Simulation summary

| crystal | case | functional | remark | log10 of the rate of crossing the barrier in s⁻¹ (from the gas at 1 Torr, per free site, 25 °C) | log10 of the rate of crossing the barrier in s⁻¹ (from the gas at 1 Torr, per free site, 250 °C) | log10 of the rate of crossing the barrier in s⁻¹ (from the gas at 1 Torr, per free site, 600 °C) | log10 of the rate constant of crossing the barrier in s⁻¹ (from the adsorbed state, 25 °C) | log10 of the rate constant of crossing the barrier in s⁻¹ (from the adsorbed state, 250 °C) | log10 of the rate constant of crossing the barrier in s⁻¹ (from the adsorbed state, 600 °C) |
|---|---|---|---|---|---|---|---|---|---|
| (111)-oriented germanium in which every top surface atom carries one H atom | etch step (*Ge)SiH2(OH) + HF(g) → *GeH + SiH2F(OH)(g) (HF breaking the last Si-Ge back bond), simulation cell of 1.25 nm² | transition-state theory on HSE06-D3(BJ)//r2SCAN+rVV10 | r2SCAN+rVV10 missed its lab check on barriers | -17.7 | -9.1 | -4.4 | -14.0 | -2.9 | 3.0 |